Computed values

HSE06 gives a substitutional K impurity at the Al site (K_Al) in ordered Sc0.125Al0.875N in Cm, #8 (ordered alloy, Wyckoff position 2a, coordinated by 4 N at an average distance of 1.91 Å) (remark: a lower state may be missing) a free-to-bound emission linewidth at 300 K (electron capture in charge state -1) of 0.61 eV. DD-RSH-CAM gives a substitutional Ca impurity at the Al site (Ca_Al) in luzonite Ga0.75Al0.25As in P-43m, #215 (alloy with an ordered atomic arrangement) (remark: not converged with the cell's size; this method missed its lab check on levels) a free-to-bound emission linewidth at 300 K (electron capture in charge state 0) of 0.25 eV. HSE06 gives substitutional bismuth on the aluminum site in tetragonal ordered In₀.₅Al₀.₅P in P4̄m2 a free-to-bound emission linewidth at 300 K (electron capture in charge state +1) of 0.25 eV. DD-RSH-CAM predicts that Fe on B's site in Al7BN8 in Cm (an ordered alloy) (remark: this method missed its lab check on levels) has an emission linewidth at 300 K for hole capture by the -1 charge state of 0.66 eV. HSE06 predicts that a substitutional Sb impurity at the Al site (Sb_Al) in ordered Ga0.25Al0.75P in P-43m, #215 (alloy with an ordered atomic arrangement) has an emission linewidth at 300 K for hole capture by the +1 charge state of 0.31 eV. DD-RSH-CAM gives a substitutional Pd impurity at the Ga site (Pd_Ga) in gallium(III) phosphide an emission linewidth at 300 K for hole capture by the -2 charge state of 0.27 eV. HSE06 gives Bi on Si's site in HfSiO4 in I41/amd (remark: this method missed its lab check on levels) a free-to-bound emission linewidth at 300 K (electron capture in charge state 0) of 0.73 eV. HSE06 gives a substitutional Ti impurity at the Mg site (Ti_Mg) in ordered Mg0.5Zn0.5Se in P-4m2, #115 (alloy with an ordered atomic arrangement) (remark: this method missed its lab check on levels) an emission linewidth at 300 K for hole capture by the 0 charge state of 0.34 eV.